fcc titanium
functional: SCAN
density of states within about 0.2 eV of the Fermi energy: 1.584 states/eV per atom
average v_F: 3.500 10⁵ m/s
G_VRH: 38.82 GPa
E_VRH: 103.8 GPa
stiffness matrix element C11: 145.4 GPa
stiffness matrix element C12: 87.16 GPa
experiment: Ti (P63/mmc): shear modulus 44.8 GPa (99.0% Ti); Ti (hcp): Young's modulus 116 GPa (average)

trigonal MgCdPI [#156], +0.5% equibiaxial strain in (0001)
functional: LDA
remark: without LO-TO splitting
top zone-centre optical mode: 399 cm⁻¹

monoclinic WTi3Si3Ge [#6], +2.4% equibiaxial strain in (001)
functional: PBE
density of states within about 0.2 eV of the Fermi energy: 0.645 states/eV per atom
E(ε) − E(0): 9.964 meV per atom
mean in-plane stress σ_∥ (positive = tensile): 3.776 GPa

orthorhombic ordered GeTe0.5Se0.5 [#26]
functional: rev-vdW-DF2
cell volume per atom: 26.1 A^3/atom

monoclinic Nb2Se5 [#10]
functional: LDA
density of states within about 0.2 eV of the Fermi energy: 0.651 states/eV per atom

orthorhombic MgFeNi2B2 [#21]
functional: PBE
calculated k-mesh bandgap (can be wider than the actual bandgap, values under 0.1 eV given as 0): 0.00 eV

monoclinic ordered Mg0.125Zn0.875Se [#6]
functional: PBEsol
reciprocal of the direction-averaged inverse hole effective mass: 0.279 m0

YTaO4 [P-4m2]
functional: r2SCAN
calculated energy gap: 2.86 eV
experiment: YTaO4 (phase not stated): optical gap 5.0 eV (luminescence excitation spectrum)